Computed values

amorphous InGaZnO4, Ga atom (bonded to 5 O; 3.02 Å from the defect) at interstitial H (charge +1; as a hydroxyl; nearest metals In at 2.6 Å, In at 2.7 Å, Ga at 3.0 Å, Ga at 3.0 Å and Zn at 3.4 Å) by DFT (r2SCAN) (remark: not checked against measurements; a learned potential made the glass; without the cell's charged background, about 0.2 eV higher per unit of positive charge; with the core hole its sign may differ) -> initial-state Ga 1s binding-energy shift (relative to its element's mean in the defect-free film) 0.29 eV, initial-state Ga 1s binding-energy shift (relative to the same atom without the defect) -0.19 eV
the gas-phase reaction WCl3(NH2)3 → WCl2(NH2)3 + Cl by a collision-limit estimate on CCSD(T)//PBE0-D3(BJ) (remark: not checked against measurements) -> log10 of an upper bound on the high-pressure rate constant in s⁻¹ (200 °C) -8.2, log10 of an upper bound on the high-pressure rate constant in s⁻¹ (300 °C) -3.7, log10 of an upper bound on the high-pressure rate constant in s⁻¹ (400 °C) -0.6